[PBEsol] NiAgF2 (nickel silver fluoride) (#166), (11-20) slab, thickness t = 5.8 Å: WF = 4.62 eV
[r2SCAN] Sc2Zr2N3, (001) film, about 11 Å thick (on the ordered crystal's own axes): WF = 3.49 eV
[HSEsol] intermetallic Mg8La (#139), (110) slab, thickness t = 13.6 Å: WF = 3.41 eV
[r²SCAN+SOC] intermetallic TiRh8 (#139), (110) slab, thickness t = 5.7 Å: WF = 4.72 eV
[WC] La2AgF8 (lanthanum silver fluoride) (#12), (010) slab, thickness t = 11.3 Å: WF = 6.12 eV
[r2SCAN] Hf3TiSe8 (hafnium titanium selenide), neutral selenium vacancy (site 2 of 4) in a sheet, 36-site supercell: WF = 4.96 eV
[PBEsol] Ta2BP (P63/mmc), (11-20) surface, 8.3 Å film: WF = 4.32 eV
[HSEsol] intermetallic La3Pd6Zn2Al (#164), (10-10) slab, thickness t = 4.9 Å: WF = 3.97 eV
[HSE12s+SOC] ThC (thorium carbide), (001) film, around 8 Å in thickness: WF = 2.75 eV
[HSE06] Sc4Ru3Si (scandium ruthenium silicide), (110) film, ≈9-Å-thick layer, indices in the ordered crystal's lattice basis: WF = 4.04 eV
[PBEsol] intermetallic AuGa2, (111) film, thickness ≈ 10 Å, In substituted for the outermost Ga: WF = 4.03 eV
[r²SCAN+rVV10] LiReO3 (R3c), (11-20) surface, 5.1 Å film: WF = 3.94 eV
[HSE06] Mg2Pt4Pd2B (magnesium platinum palladium boride), (101) film, thickness ≈ 9 Å, indexed as {111} in the underlying cubic cell: WF = 4.97 eV
[HSE12s] VMo3 (Immm), (010) surface, 10.9 Å film: WF = 4.62 eV
[HSE06] Pd8SbSe2 (#12), (100) slab, thickness t = 20.9 Å (remark: doubtful: the k-mesh, or the interpolation on it, may be too coarse): WF = 4.84 eV
[MS-B86bl] Hf2ZrNbN4 (hafnium zirconium niobium nitride) (#166), (11-20) slab, thickness t = 4.7 Å: WF = 3.31 eV
[r2SCAN] SrMgZn2Ge2, (11-20) film, about 9 Å thick (on the ordered crystal's own axes), with Ag for the outermost Zn: WF = 3.89 eV
[r2SCAN] In3PSb2 (#164), (11-20) slab, thickness t = 8.0 Å: WF = 4.62 eV
[r2SCAN] ScAuSn, (10-10) film, about 8 Å thick (on the ordered crystal's own axes), with Cu for the outermost Au: WF = 4.42 eV
[LDA] Hf2TiIrO8 (hafnium titanium iridium oxide), (010) film, ~10 Å slab cut parallel to the {110} planes of the tetragonal parent structure (remark: doubtful): WF = 5.91 eV
[PBEsol] intermetallic HfZn2Ga2 (#63), (110) slab, thickness t = 7.6 Å: WF = 4.02 eV
[PBEsol] RbTeF6, (11-20) film, ≈8-Å-thick layer, indices in the ordered crystal's lattice basis: WF = 7.02 eV
[HSE06] Rh2B (rhodium boride) (#58), (001) slab, thickness t = 6.3 Å: WF = 4.91 eV
[r2SCAN] LaRh2Zn5 (Immm), (010) surface, 11.2 Å film: WF = 3.99 eV
[r²SCAN+SOC] intermetallic Y3Ru2Zn (#123), (110) slab, thickness t = 9.6 Å: WF = 3.58 eV
[LDA] Ti3In, (001) film, about 10 Å thick ({10-10} on the underlying hexagonal axes): WF = 4.20 eV
[r²SCAN+rVV10] AgMnSe2 (silver manganese selenide) (#164), (10-10) slab, thickness t = 9.8 Å: WF = 5.54 eV
[PBEsol] intermetallic MoCo3Ni4 (#139), (100) slab, thickness t = 8.7 Å: WF = 4.82 eV
[r2SCAN] intermetallic Nb2Ru (#164), (10-10) slab, thickness t = 3.9 Å: WF = 3.96 eV
[PBEsol] intermetallic MgLa2Al (#123), (110) slab, thickness t = 10.7 Å (remark: doubtful: the cells may differ in a second way, such as a distortion that only some of them made, so their differences needn't come from the stated change): WF = 3.03 eV
[MS-PBEl] intermetallic MgPtAgGa (#216), (110) slab, thickness t = 11.1 Å: WF = 4.37 eV
[PBEsol] intermetallic TaRu5 (#189), (10-10) slab, thickness t = 16.4 Å: WF = 4.62 eV